We ran DFT-r2SCAN on the Ti-Rh-Cu compound TiRhCu in C2/c (remark: without LO-TO splitting) and found that its highest Γ-point phonon frequency is 285 cm-1.